Simulation summary

## FeBa2SbO6 (No. 225)
HSE06 hybrid DFT results
remark: not the ground state
lowest optical phonon at the zone centre (negative if imaginary): 126.5 cm⁻¹